First-principles data

## YNiCuSi2 (#119), (100) slab, 7.9 Å thin film
LDA results
remark: doubtful: it includes the strain energy of another functional's geometry
surface energy: 2.07 J/m²

## Mg3Pd2In (P4/mmm), (110) surface, 6.6 Å film
vdW-DF3-opt1 results
remark: doubtful: it includes the strain energy of another functional's geometry
surface energy: 1.09 J/m²

## Hf2Zn2Ga (#65), (110) slab, 4.0 Å thin film
HSE12+SOC results
remark: doubtful: it includes the strain energy of another functional's geometry
surface energy: 1.77 J/m²

## Mg4ZnIn5 (#123), (101) slab, 6.3 Å thin film
LDA results
remark: doubtful: it includes the strain energy of another functional's geometry
surface energy: 0.74 J/m²

## FeCoNi4 (#25), (110) slab, 8.0 Å thin film
HISS results
remark: doubtful: it includes the strain energy of another functional's geometry
surface energy: 1.34 J/m²

## Pb4SnTe5 (#139), (110) slab, 9.6 Å thin film
LDA results
remark: doubtful: it includes the strain energy of another functional's geometry
surface energy: 0.33 J/m²

## Ca2Rh (#225), (111) slab, 3.9 Å thin film
MS0 results
remark: doubtful: it includes the strain energy of another functional's geometry
surface energy: 0.54 J/m²

## NbVO5 (#11), (010) slab, 9.2 Å thin film
N12 results
remark: doubtful: it includes the strain energy of another functional's geometry
surface energy: 0.64 J/m²

## SrTeO4 (#60), (100) slab, 8.4 Å thin film
r2SCAN results
surface energy: 0.98 J/m²

## YCo2Si2 (I4/mmm), (100) surface, 11.5 Å film
HSE06 results
remark: doubtful: it includes the strain energy of another functional's geometry
surface energy: 2.49 J/m²

## β1-K2UF6, (10-10) slab, 22.7 Å thin film
PBEsol results
surface energy: 0.29 J/m²

## Zr2TiIr2In3 (Amm2), (010) surface, 19.3 Å film
r2SCAN results
surface energy: 1.81 J/m²

## FePd3Cu (#63), (100) slab, 5.8 Å thin film
HSE06 results
remark: doubtful: it includes the strain energy of another functional's geometry
surface energy: 1.53 J/m²

## YbB12 (#225), (001) slab, 3.7 Å thin film
MACE-MPA-0 (machine-learned potential) results
surface energy: 3.56 J/m²

## Hg3Zn2Te5 (#119), (100) slab, 8.9 Å thin film
r2SCAN+SOC results
remark: doubtful: it includes the strain energy of another functional's geometry
surface energy: 0.20 J/m²

## La3GeS2 (#71), (001) slab, 18.8 Å thin film
LDA results
remark: doubtful: it includes the strain energy of another functional's geometry
surface energy: 0.98 J/m²

## BaAgBiTe3 (#11), (010) slab, 9.0 Å thin film
r2SCAN+rVV10 results
surface energy: 0.52 J/m²

## Pd3Se (#63), (100) slab, 7.7 Å thin film
r2SCAN+SOC results
remark: doubtful: it includes the strain energy of another functional's geometry
surface energy: 1.34 J/m²

## Cd2Zn3S3Se2 (#160), (11-20) slab, 8.0 Å thin film
r2SCAN results
surface energy: 0.37 J/m²

## TiV2 (#139), (110) slab, 4.3 Å thin film
r2SCAN results
surface energy: 2.33 J/m²

## CuZnTe2 (#156), (11-20) slab, 4.1 Å thin film
r2SCAN+rVV10 results
remark: doubtful: it includes the strain energy of another functional's geometry
surface energy: 0.45 J/m²

## Pd2GeSi (P21), (100) surface, 9.8 Å film
BLYP results
remark: doubtful: it includes the strain energy of another functional's geometry
surface energy: 0.12 J/m²

## Fe2PtNi4 (#8), (010) slab, 5.1 Å thin film
r2SCAN results
surface energy: 2.32 J/m²

## Y7Pt2Se2 (#44), (010) slab, 22.6 Å thin film
r2SCAN results
surface energy: 1.48 J/m²